First-principles data

Q: What does HSE06 give for Hf2GeSiO8 (space group I-4)?
A: The computed smallest direct gap is 6.617 eV.

Q: What does PBEsol give for Mg$_3$Ni$_2$PdGa$_3$ (space group P$\bar{6}$) (+1% strain applied along the [11$\bar{2}$0] axis)?
A: The density of states within about 0.2 eV of the Fermi level is 0.446 states/eV per atom and the uniaxial stress, positive in tension is 1.212 GPa.

Q: What does PBEsol give for TaMoW$_2$ (space group Fm$\bar{3}$m)?
A: The bulk modulus is 286 GPa.

Task: estimate the optB86b-vdW result for ThBi (space group Pm$\bar{3}$m).
Answer: bulk modulus 80 GPa